When SiWN2(11-20) surface (P3m1, trigonal) (film thickness 7.2 Å) is calculated with MACE-MPA-0 (machine-learned potential), the surface energy is 1.8 J/m². When the (10-10) surface of Nb2AlC MAX phase (P63/mmc) (13.5 Å film) is calculated with DFT-PBE, the surface energy is 2.8 J/m². We ran DFT-r2SCAN on wurtzite CuCl(10-10) surface (P6_3mc, hexagonal) (film thickness 16.6 Å) (remark: doubtful: it includes the strain energy of another functional's geometry) and found that its surface energy is 0.0 J/m². When ordered Ga0.25Al0.75P0.5Sb0.5(11-20) surface (R3m, rhombohedral) (film thickness 8.3 Å) is calculated with PET-OMAD-S (machine-learned potential), the surface energy is 0.6 J/m². We ran PET-MAD-S 1.6 (machine-learned potential) on ordered In0.5Al0.5As0.5Sb0.5(11-20) surface (P3m1, trigonal) (film thickness 4.3 Å) and found that its surface energy is 0.5 J/m². When Ca2AgGe(0 1 0) surface (Amm2, orthorhombic) (film thickness 7.7 Å) is calculated with PET-OMAD-S (machine-learned potential), the surface energy is 0.7 J/m². When ordered InP0.2As0.8(11-20) surface (R3m, rhombohedral) (film thickness 4.3 Å) is calculated with PET-MAD-S 1.6 (machine-learned potential), the surface energy is 0.5 J/m². When ordered PbSe0.6Te0.4(1 0 0) surface (C2/m, monoclinic) (film thickness 19.4 Å) is calculated with revPBE (remark: doubtful: it includes the strain energy of another functional's geometry), the surface energy is 0.3 J/m². We ran DFT-PBE on the (11-20) surface of NaSnS2 (R-3m) (5.8 Å film) (remark: doubtful: it includes the strain energy of another functional's geometry) and found that its surface energy is 0.4 J/m². We ran DFT-r2SCAN on the (010) surface of AuCuSn8 (C222) (17.4 Å film) (remark: doubtful: it includes the strain energy of another functional's geometry) and found that its surface energy is 0.4 J/m². We ran DFT-PBE on the (100) surface of Nb2O5 (Pmmn) (9.5 Å film) (remark: doubtful: it includes the strain energy of another functional's geometry) and found that its surface energy is 0.7 J/m². When TiNbSi4(0 1 0) surface (P2_1/m, monoclinic) (film thickness 3.6 Å) is calculated with r2SCAN+rVV10 (remark: doubtful: it includes the strain energy of another functional's geometry), the surface energy is 1.9 J/m². We ran DFT-PBE on SnSb(1 0 0) surface (P4/mmm, tetragonal) (film thickness 18.6 Å) and found that its surface energy is 0.4 J/m². We ran DFT-PBEsol on Li9Al4(0 0 1) surface (C2/m, monoclinic) (film thickness 15.5 Å) and found that its surface energy is 0.8 J/m². When the (11-20) surface of B2NP (P3m1) (10.1 Å film) is calculated with PET-OMat-S (machine-learned potential), the surface energy is -0.1 J/m². When NiAs-type SnCu(10-10) surface (film thickness 7.1 Å) is calculated with PET-OMAD-S (machine-learned potential), the surface energy is 0.9 J/m². When the (101) surface of CuO (P42/mmc) (10.3 Å film) is calculated with DFT (LDA) (remark: doubtful: it includes the strain energy of another functional's geometry), the surface energy is 1.0 J/m². We ran DFT-PBE on the (100) surface of LaRhSi3 (I4mm) (8.6 Å film) and found that its surface energy is 1.1 J/m². We ran DFT-r2SCAN on PrAg2Si2(1 0 0) surface (I4/mmm, tetragonal) (film thickness 4.2 Å) (remark: doubtful: it includes the strain energy of another functional's geometry) and found that its surface energy is 1.3 J/m². When GeSiN2O(0 1 0) surface (Cc, monoclinic) (film thickness 11.2 Å) is calculated with revPBE (remark: doubtful: it includes the strain energy of another functional's geometry), the surface energy is 1.6 J/m². We ran r2SCAN+rVV10 on MoP2(0 1 0) surface (Cmc2_1, orthorhombic) (film thickness 22.3 Å) (remark: doubtful: it includes the strain energy of another functional's geometry) and found that its surface energy is 1.7 J/m². When face-centered cubic Ac(1 1 0) surface (film thickness 11.7 Å) is calculated with PET-MAD-S 1.6 (machine-learned potential), the surface energy is 0.7 J/m². When WC-type NbN(11-20) surface (film thickness 8.8 Å) is calculated with WC (remark: doubtful: it includes the strain energy of another functional's geometry), the surface energy is 3.2 J/m². We ran PET-OMat-S (machine-learned potential) on ordered CdS0.5Se0.5(11-20) surface (R3m, rhombohedral) (film thickness 6.3 Å) and found that its surface energy is 0.3 J/m².